Computed values

GGA-PBE run on Au3Ag2 (Immm), (001) surface, 21.5 Å film finished: work function Φ = 4.01 eV
GGA-PBE run on Ag₃PS₄ (silver thiophosphate) (Pmn2₁), (100) face, 7.5 Å film (remark: doubtful: it includes the strain energy of another functional's geometry) finished: E_surf = 0.21 J/m²
PET-MAD-S 1.6+D3(BJ) (machine-learned potential) run on CuAu-type In₀.₅Ga₀.₅P finished: V/N = 22.5 Å³/atom
PET-OMat-S (machine-learned potential) run on In6TeS5, sheet finished: formation enthalpy = -0.50 eV per atom